Computed values

According to r²SCAN+rVV10, MoCl5 adsorbed on a full inhibitor layer of trimethoxy(propyl)silane (bound by Si(nPr)(OMe)3 → SiC6H15O3* + ½ H2; 1.8 per nm²), less one molecule per cell, on clean Pt(111) (1.67 nm² supercell) has a shortest distance from the molecule's Cl to the surface's Pt of 2.40 Å, a shortest distance from the molecule's Mo to the surface's Pt of 2.54 Å, a height of the precursor's Mo above the undisturbed layer's top heavy atom of -3.2 Å and a net Bader charge of the adsorbed molecule of -0.62 e.